Computed values

Formula & Space group & Case & Functional & Remark & Formation energy [eV] \\
\hline
Ag2Cu7 & C2/m & neutral copper vacancy (V_Cu) (next to 3 Ag and 9 Cu), 27-atom cell, Ag-rich & HSE06 & doubtful: it includes the strain energy of another functional's geometry & 0.97 \\
MgRh2PtB & P4/mmm & neutral rhodium vacancy (V_Rh), 30-atom cell, from the pure elements & PBEsol & - & 1.06 \\
Pd4Ni2Ge2Si & Amm2 & neutral antisite palladium on the silicon sublattice (Pd_Si), 36-atom cell, from the pure elements & PBEsol & - & 4.20 \\
InGa2AlAs4 & C2/m & neutral copper in an interstitial position (Cu_i), 32-atom cell, from the pure elements & WC & doubtful: it includes the strain energy of another functional's geometry & 0.15 \\